DFT results

[GGA-PBEsol] hydroxylated (-111) surface of monoclinic HfO2 with 2.3 terminal OH/nm² and 2.3 bridging OH/nm², band of the symmetric Mo-F stretch of F bonded to Mo (one mode per cell) at the reacting site after the step O-MoF5* + H2O → O-MoF4(OH)* + HF (earlier: MoF6 binds at O-H and loses F as HF), in-plane cell area of 1.3 nm² (remark: not checked against measurements; other bonds also changed, which the equation doesn't show; the product may have lower forms; rough, from few k-points): in-plane infrared intensity Ix + Iy per cell = 72 km/mol
[GGA-PBEsol] α-cristobalite SiO2(101) with 4.9 single silanols per nm², band of the O-H stretch of weakly hydrogen-bonded OH bonded to Si (the higher in wavenumber of 2 such; 4 modes per cell) at the reacting site after the step O-MoOCl3* + H2O → O-MoOCl2(OH)* + HCl (earlier: MoOCl4 binds at O-H and loses Cl as HCl), 1.6 nm² cell (remark: not checked against measurements; the product may have lower forms): surface-normal component of the infrared intensity per cell = 32 km/mol
[GGA-PBEsol] zinc-blende ZnS(110) with 1 ML of H2S (one per surface Zn), one-third dissociated into SH and H, band of the S-H stretch of weakly hydrogen-bonded SH bonded to three Zn (2 modes per cell), in-plane cell area of 1.2 nm² (remark: not checked against measurements; rough, from few k-points): in-plane infrared intensity Ix + Iy per cell = 750 km/mol
[r2SCAN+rVV10] H-terminated Si(100)-(2×1) (one H per dimer atom), band of the bend of SiH bonded to three Si (10 modes per cell) at the reacting site before the step Si-H* + MoOCl4 → Si-MoOCl3* + HCl, in-plane cell area of 1.2 nm² (remark: not checked against measurements): surface-normal component of the infrared intensity per cell = 1.1 km/mol